scandium tantalate (ScTaO4) (Pc) by PBE (remark: doubtful: it includes the strain energy of another functional's geometry) -> ΔEf -3.21 eV atom⁻¹
strontium iron niobate (Sr2FeNbO6) (P4/mmm) by LDA (remark: doubtful: it includes the strain energy of another functional's geometry) -> ΔEf -2.88 eV atom⁻¹
WSTe (P-6m2) by PET-OMat-S (machine-learned potential) (remark: doubtful: it includes the strain energy of another functional's geometry) -> ΔEf -0.35 eV atom⁻¹
VBeN2 (P63/mmc) by MACE-MPA-0 (machine-learned potential) -> ΔEf -0.72 eV atom⁻¹
titanium orthosilicate (TiSiO4) (Cmmm) by revPBE (remark: doubtful: it includes the strain energy of another functional's geometry) -> ΔEf -2.58 eV atom⁻¹
Sc5InN6 (R32) by PET-OMat-S (machine-learned potential) -> ΔEf -1.53 eV atom⁻¹
AgIrW2 (Pmm2) by MACE-MPA-0 (machine-learned potential) -> ΔEf 0.28 eV atom⁻¹
Ti3CN2 (I4/mmm) by MACE-MPA-0 (machine-learned potential) -> ΔEf -1.53 eV atom⁻¹
ordered W0.5Mo0.5Te2 (P-6m2) by PW91 (remark: doubtful: it includes the strain energy of another functional's geometry) -> ΔEf -0.18 eV atom⁻¹
Co6Zr7 (R-3m) by RPBE -> ΔEf -0.21 eV atom⁻¹
CoNi6Al (P4/mmm) by PBE -> ΔEf -0.20 eV atom⁻¹
Ga12CoTb4 (Im-3m) by PBE -> ΔEf -0.56 eV atom⁻¹
WAs (I41md) by WC (remark: doubtful: it includes the strain energy of another functional's geometry) -> ΔEf 0.14 eV atom⁻¹
ordered ZnSe0.8Te0.2 (I-4m2) by PBE -> ΔEf -0.65 eV atom⁻¹
emplectite BiCuS2 by MACE-MPA-0 (machine-learned potential) (remark: doubtful: it includes the strain energy of another functional's geometry) -> ΔEf -0.28 eV atom⁻¹; vs observed: formation enthalpy = -138.2 kJ/mol, or -0.3581 eV/atom (298 K, EMF)
IrP4 (Immm) by PBE+D3(BJ) -> ΔEf 0.04 eV atom⁻¹